Simulation summary

Tl2PtIBr5 (space group #107); DFT (PBEsol); directional harmonic mean hole mass ⟨1/mh*⟩⁻¹: 0.759 m_0
ZrP2O6F2 (space group P-3m1), +2% biaxial strain in the (0001) plane; r²SCAN+D3(BJ) (remark: doubtful); atomic volume: 13.6 Å3/atom